An In atom (bonded to 5 O at 2.10 to 2.21 Å) in low-density a-InGaZnO4 model with ρ = 4.75 g·cm⁻³ (pristine structure from quench run 4) was studied in HSE06 on r2SCAN geometries (remark: such values missed their lab check, which had only other elements; a learned potential made the glass), where its QCC C_Q for In-115 equals -186 MHz.